First-principles data

- Cu3 Sr1 in Pmmn: DFT (r2SCAN) width of hyperbolic range 0.24 eV, mean interband ε2 from 800 to 2500 nm 24
- Al4 Ir1 Pd1 Sc2 in Amm2: DFT (r2SCAN) width of hyperbolic range 0.00 eV, mean interband ε2 from 800 to 2500 nm 32
- Au3 Sb1 Sn1 in P21/m: r²SCAN+rVV10 width of hyperbolic range 0.00 eV, mean interband ε2 from 800 to 2500 nm 33
- Al1 Au6 Si1 Sr2 in R-3m: DFT (r2SCAN) width of hyperbolic range 0.00 eV, mean interband ε2 from 800 to 2500 nm 35
- In4 Sr5 Zn1 in P4/mmm: DFT (r2SCAN) width of hyperbolic range 0.00 eV, mean interband ε2 from 800 to 2500 nm 19
- Ca1 Ga1 Rh1 in P4/nmm: DFT (r2SCAN) width of hyperbolic range 0.00 eV, mean interband ε2 from 800 to 2500 nm 34
- Al3 Au2 Y1 in C2/m: DFT (r2SCAN) width of hyperbolic range 0.00 eV, mean interband ε2 from 800 to 2500 nm 42
- Cu1 Ga5 Pd1 in C2/c: DFT (r2SCAN) width of hyperbolic range 0.00 eV, mean interband ε2 from 800 to 2500 nm 73